Calculated properties

Task: estimate the hybrid DFT (HSE06) result for a regular Si-Si bond near the interface of SiO2 on Si(001) (model 3) (1.6 Å into the Si from interface 1, total charge 0, reaction: Si-Si + HCl → Si-Cl + H-Si) (remark: one path at one site in one model; more than one step, with one saddle converged; not checked against measurements).
Answer: transition-state energy, E_TS, with the bare neutral site and HCl in the gas phase as the energy zero 2.25 eV